Simulation summary

With PBE, we obtain for PbSnS₂ [P4/mmm, tetragonal] (remark: doubtful: the cell and its end members may not have kept one structure) an excess enthalpy over a mechanical mixture of Fm3̄m PbS and Fm3̄m SnS of 7.145 meV atom⁻¹.